First-principles data

| formula | space group | system | method | remark | result |
|---|---|---|---|---|---|
| anti-bixbyite Mg$_3$N$_2$ | - | Mo substitutional on Mg (Mo$_{Mg}$), 1 out of 24 | HSE06 | - | unit-cell parameter a 9.942 Å; average bond length at the dopant site (4 nearest neighbors) 2.201 Å; relative change in volume per atom 0.703 % |
| AlPd$_4$YMg$_2$ | R-3m | - | vdW-DF2 | doubtful: it includes the strain energy of another functional's geometry | formation energy per atom -0.8 eV atom⁻¹ |
| Zn$_6$AgPt$_5$ | Cmmm | neutral Pt vacancy (V$_{Pt}$) (site 2 of 3), supercell size: 36 atoms, reference: pure elements | PET-MAD-S 1.6 (machine-learned potential) | - | defect formation energy 1.5 eV |
| Al$_2$CoSi$_2$(010) surface | C2/m | 3.7 Å thick film | HSE06 | - | DOS within ~0.2 eV of E$_F$ 0.293 states/eV per atom |
| SrIn6Ga2 | P4/mmm | Zn substituting for Ga, 1 in 8 | HISS | - | DOS within ~0.4 eV of E$_F$ 0.367 states/eV per atom |
| Nb4AsP3 | Pmm2 | - | r²SCAN | - | unit-cell parameter a 3.357 Å; cell length b 6.731 Å; unit-cell edge length c 11.57 Å |
| Hf3TaSe8 | P-3m1 | neutral Hf vacancy (site 2 of 2), 36-atom cell, from the pure elements | PET-OMAD-S (machine-learned potential) | doubtful: it includes the strain energy of another functional's geometry | defect formation energy 7.2 eV |
| Ni$_3$Pt$_3$Fe$_2$ | Pmmm | neutral Ni vacancy (V$_{Ni}$) (site 3 of 3), periodic cell with 32 atoms | optPBE-vdW | - | DOS within ~0.4 eV of E$_F$ 0.998 states/eV per atom; spin polarization P close to the Fermi level -49.00 %; net μ$_{spin}$ per cell 36.61 μ_B; maximum local spin moment 3.069 μ_B |
| Zn5SSe3Te | R3m | - | r²SCAN | - | calculated energy band gap 0.9 eV |
| TaBa$_2$As$_3$(100) surface | Cmcm | 12.8 Å thick film | HSE06 | - | calculated energy band gap 0.0 eV |
| Ca$_2$SrBaSb$_2$O | I4mm | S substitutional on O (S$_{O}$), 1 out of 5 | HSE06 | - | calculated width of the largest electronic gap close to E$_F$ 1.250 eV; calculated energy of the lowest unoccupied state relative to the highest occupied state 1.250 eV |
| CaBa$_8$(100) surface | I4/mmm | 6.4 Å thick film | HSE12s | - | electron work function 2.3 eV |